Computed values

compound; space group; functional; result
monoclinic Ta2Ni2Zn3; No. 12; PBEsol; DOS within ~0.2 eV of EF 0.591 states/eV per atom
PtSnMoSe6; P3m1; vdW-DF-C09; DOS within ~0.2 eV of EF 0.223 states/eV per atom
orthorhombic AlTe3; No. 63; r2SCAN+D3(BJ); DOS within ~0.2 eV of EF 0.369 states/eV per atom
Ta3Ru; P4/mmm; optPBE-vdW; "DOS within ~0.2 eV of EF 0.460 states/eV per atom; average Fermi velocity 5.350 10⁵ m/s"